Computed values

When bare RuAl(110) following fluorine adsorption, 8.0 × 10¹⁴ cm⁻² F added (1.00 nm² cell) is calculated with r2SCAN+rVV10 (remark: a rebuilt layer, which a real surface needn't reach; from a provisional projection; r2SCAN+rVV10's magnetism here may be an artefact), the mean ICOHP of the intact back bonds to Ru before the modification (lifted surface Al bonded to 3 F of the added atoms) is -2.08 eV and the mean ICOHP of the intact back bonds to Ru after the modification (lifted surface Al bonded to 3 F of the added atoms) is -2.22 eV.